DFT results

[DFT-PBE] Fe2CoNi [P4/mmm], (110) surface, 8.2 Å film: density of states within about 0.2 eV of the Fermi level = 0.770 states/eV per atom, spin polarisation near the Fermi level = -64.65 %, largest spin moment on one atom = 2.924 μB
[revPBE] HfMoN₂(112̄0) surface [P6̄m2], t_film = 8.8 Å: density of states within about 0.2 eV of the Fermi level = 0.438 states/eV per atom
[rVV10] Ti2SeS [Imm2], (100) surface, 4.9 Å film: density of states within about 0.2 eV of the Fermi level = 0.890 states/eV per atom
[DFT-r2SCAN] titanium (Ti), (0001) slab, around 9 angstroms thick, outermost titanium swapped out for tantalum: density of states within about 0.2 eV of the Fermi level = 1.687 states/eV per atom
[DFT (LDA)] InLi₅Tl(112̄0) surface [R3m], t_film = 11.4 Å (remark: doubtful): density of states within about 0.2 eV of the Fermi level = 0.398 states/eV per atom
[DFT (LDA)] Al₂Cu(110) surface [Immm], t_film = 6.8 Å: density of states within about 0.2 eV of the Fermi level = 0.377 states/eV per atom
[rVV10] L10 CoPt [P4/mmm], (110) surface, 7.6 Å film: density of states within about 0.2 eV of the Fermi level = 1.525 states/eV per atom, spin polarisation near the Fermi level = -63.77 %, largest spin moment on one atom = 2.005 μB
[DFT-PBE] W6C5 [C2/m], (010) surface, 9.1 Å film: density of states within about 0.2 eV of the Fermi level = 0.453 states/eV per atom
[DFT-PBEsol] NiZr, (001) slab, around 8 angstroms thick, outermost nickel swapped out for aluminum: density of states within about 0.2 eV of the Fermi level = 0.973 states/eV per atom
[DFT (LDA)] NiAs, (10-10) film, about 9 Å thick: density of states within about 0.2 eV of the Fermi level = 0.675 states/eV per atom
[DFT-PBEsol] Pt₂ScTa [Amm2]: density of states within about 0.2 eV of the Fermi level = 0.629 states/eV per atom, mean Fermi velocity = 3.309 10⁵ m/s
[DFT-PBEsol] PtRu₃(100) surface [Imm2], t_film = 5.4 Å: density of states within about 0.2 eV of the Fermi level = 1.531 states/eV per atom
[DFT-PBEsol] PdSn₄ [Ccce]: density of states within about 0.2 eV of the Fermi level = 0.332 states/eV per atom
[DFT-PBE] BaCoMnGe2 [Fdd2], (010) surface, 8.0 Å film (remark: doubtful): density of states within about 0.2 eV of the Fermi level = 0.716 states/eV per atom, spin polarisation near the Fermi level = -15.27 %, largest spin moment on one atom = 3.481 μB
[DFT-PBEsol] AuCu3-type In₃Sc(111) surface [Pm3̄m], t_film = 5.1 Å (remark: doubtful): density of states within about 0.2 eV of the Fermi level = 0.978 states/eV per atom
[DFT-PBEsol] N₂NbV(112̄0) surface [P3m1], t_film = 9.2 Å: density of states within about 0.2 eV of the Fermi level = 0.729 states/eV per atom
[DFT-PBE] lutetium monotelluride (LuTe) [P6₃/mmc], (101̄0)-oriented surface, t_film = 10.4 Å: density of states within about 0.2 eV of the Fermi level = 0.550 states/eV per atom
[AM05] Al₄CuZn(100) surface [I422], t_film = 6.2 Å: density of states within about 0.2 eV of the Fermi level = 0.268 states/eV per atom
[WC] γ-TiAl [P4/mmm]: density of states within about 0.2 eV of the Fermi level = 0.921 states/eV per atom, mean Fermi velocity = 3.628 10⁵ m/s
[DFT-PBEsol] In2Bi [P63/mmc], (11-20) surface, 8.1 Å film: density of states within about 0.2 eV of the Fermi level = 0.334 states/eV per atom
[LDA+SOC] AlMoW(100) surface [I4mm], t_film = 8.1 Å: density of states within about 0.2 eV of the Fermi level = 0.823 states/eV per atom
[DFT (LDA)] AgAlCo(110) surface [I4mm], t_film = 12.2 Å: density of states within about 0.2 eV of the Fermi level = 0.685 states/eV per atom
[DFT-PBEsol] Fe₂PdPt(110) surface [Pmmm], t_film = 4.3 Å: density of states within about 0.2 eV of the Fermi level = 0.893 states/eV per atom, spin polarisation near the Fermi level = -64.57 %
[optB88-vdW] NdRh₂Si₂(100) surface [I4/mmm], t_film = 4.1 Å (remark: doubtful): density of states within about 0.2 eV of the Fermi level = 0.704 states/eV per atom
[DFT-PBE] Ir₂Ni(0001) surface [P3̄m1], t_film = 19.2 Å: density of states within about 0.2 eV of the Fermi level = 1.398 states/eV per atom, spin polarisation near the Fermi level = -2.69 %, largest spin moment on one atom = 0.377 μB
[DFT-PBEsol] MoNi₄Ti [C2/m]: density of states within about 0.2 eV of the Fermi level = 0.681 states/eV per atom
[PBE+D3(BJ)] Al₄N₃P [P3m1]: density of states within about 0.2 eV of the Fermi level = 0.057 states/eV per atom
[DFT-PBE] iron diantimonide (FeSb₂) [Pnnm]: density of states within about 0.2 eV of the Fermi level = 0.793 states/eV per atom, spin polarisation near the Fermi level = -66.04 %, largest spin moment on one atom = 1.095 μB
[DFT-PBEsol] O₄RuV(010) surface [P2₁/c], t_film = 4.8 Å: density of states within about 0.2 eV of the Fermi level = 0.714 states/eV per atom
[DFT-PBE] NbW2S6 [Cm]: density of states within about 0.2 eV of the Fermi level = 0.327 states/eV per atom
[PBE+D3(BJ)] C₃Si₅(010) surface [Cm], t_film = 8.0 Å (remark: doubtful: the cells may differ in a second way, such as a distortion that only some of them made, so their differences needn't come from the stated change): density of states within about 0.2 eV of the Fermi level = 0.086 states/eV per atom
[DFT-PBEsol] CNb₂S MAX phase: density of states within about 0.2 eV of the Fermi level = 0.408 states/eV per atom